First-principles data

Compound & Space group & Theory & Magneto-crystalline anisotropy energy density K_MCA [MJ/m³] & MAE [meV per magnetic atom] \\
\hline
Rb3MnH5 & I4/mcm & r2SCAN with spin–orbit coupling & 0.0006 & 0.0007 \\